First-principles data

r²SCAN predicts that the (11-20) surface of CdHgSeTe (space group P3m1) (6.8 Å film) has an avg. NN distance r_NN of 2.657 angstrom, a vertical distance between the film's topmost and bottommost nuclei of 5.002 angstrom and a shortest interatomic contact of 2.587 angstrom.
r²SCAN+rVV10 predicts that cubic cesium hexafluorosilicate (Cs2SiF6) (space group Fm-3m) has a CBM effective mass of 0.52 mₑ.